[r2SCAN on r2SCAN+rVV10 geometries] isolated slab with 6 metal-atom layers built from bulk ferroelectric Pca21 Hf0.5Zr0.5O2 in the (001) orientation, polar axis c, Hf and Zr in alternate planes, with 2 × (O added as a peroxide) on each face per 26 Å² cell, faces named by its polarization as cut (remark: not checked against measurements; the film left that phase as it relaxed, and what it became depends on the search): slab energy in excess of the bulk crystal and free O2 at 0 K, divided by the total area of both surfaces = 2.016 J/m^2, energy measured from the monoclinic (P21/c) bulk and a reservoir of free O2 at 0 K = 610.0 meV per cation, E_vac(P+ face) − E_vac(P− face) = -1.07 eV
[PBEsol on r2SCAN+rVV10 geometries] a free-standing (011) film of 8 cation layers cut from polar orthorhombic (Pca21) HfO2, polar axis c, with 3 H2O taken up on each face per 37 Å² cell (remark: not checked against measurements; includes the effect of the field from its faces' net charge): slab energy in excess of the bulk crystal and free H2O at 0 K, divided by the total area of both surfaces = -0.059 J/m^2, energy measured from the monoclinic (P21/c) bulk and a reservoir of free H2O at 0 K = 43.0 meV per cation
[r2SCAN on r2SCAN+rVV10 geometries] isolated slab with 6 metal-atom layers built from bulk ferroelectric Pca21 ZrO2 in the (001) orientation, polar axis c, with 1 × (3 O replaced by 2 N) on each face per 27 Å² cell, faces named by its polarization as cut (remark: not checked against measurements; the film left that phase as it relaxed, and what it became depends on the search): area-normalized excess energy ΔE/2A (average of both faces, relative to the crystal and free NH3 and H2O at 0 K) = 4.821 J/m^2, relative energy (references: monoclinic P21/c bulk, free NH3 and free H2O, 0 K) = 1388.7 meV per cation, E_vac(P+ face) − E_vac(P− face) = 0.52 eV
[r2SCAN on r2SCAN+rVV10 geometries] substrate-free film of 7 cation layers cut parallel to (0001) from a wurtzite-type GaN crystal (P63mc), bare (remark: not checked against measurements; unsure, as the film's gap is nearly or fully closed in r2SCAN+rVV10; includes the effect of the field from its faces' net charge): slab energy in excess of the bulk crystal divided by the total area of both surfaces = 3.325 J/m^2, E − E_bulk(wurtzite, P63mc) = 520.8 meV per cation